{"compound": "LiGeCl3", "space_group": "R3c", "method": "r2SCAN+rVV10", "net magnetic moment μ [μB per atom]": 0.00}
{"compound": "LiVMoO6", "space_group": "Cm", "method": "r2SCAN", "net magnetic moment μ [μB per atom]": 0.00}
{"compound": "V2SiO5", "space_group": "I41/amd", "method": "HSE06", "net magnetic moment μ [μB per atom]": 0.00}
{"compound": "NaCN2H", "space_group": "Pbcm", "method": "r2SCAN+rVV10", "net magnetic moment μ [μB per atom]": 0.00}
{"compound": "Fe4Ti2O9", "space_group": "P1", "method": "r2SCAN+U", "remark": "the magnetic order is undecided", "net magnetic moment μ [μB per atom]": 0.53}
{"compound": "SrCo3O6", "space_group": "Cmcm", "method": "r2SCAN", "remark": "the magnetic order is undecided", "net magnetic moment μ [μB per atom]": 0.00}
{"compound": "OsSi2", "space_group": "Cmce", "method": "r2SCAN", "net magnetic moment μ [μB per atom]": 0.00}
{"compound": "Na2Mo2O7", "space_group": "Cmce", "method": "r2SCAN", "net magnetic moment μ [μB per atom]": 0.00}
{"compound": "BaCoSi2", "space_group": "Cmcm", "method": "r2SCAN", "net magnetic moment μ [μB per atom]": 0.00}
{"compound": "YTh2Si2", "space_group": "P4/mbm", "method": "r2SCAN", "net magnetic moment μ [μB per atom]": 0.00}
{"compound": "Sr3Ir4Pb13", "space_group": "Pm-3n", "method": "r2SCAN", "net magnetic moment μ [μB per atom]": 0.00}
{"compound": "LaNiP", "space_group": "P6_3/mmc", "method": "r2SCAN", "net magnetic moment μ [μB per atom]": 0.00}
{"compound": "La2NCl", "space_group": "R-3m", "method": "r2SCAN", "net magnetic moment μ [μB per atom]": 0.00}
{"compound": "Cr6O11", "space_group": "P-1", "method": "HSE06", "net magnetic moment μ [μB per atom]": 0.82}
{"compound": "Cu5V2O10", "space_group": "P2_1/c", "method": "r2SCAN+U", "net magnetic moment μ [μB per atom]": 0.00}
{"compound": "MnFeGe2", "space_group": "P21", "method": "r2SCAN", "net magnetic moment μ [μB per atom]": 1.19}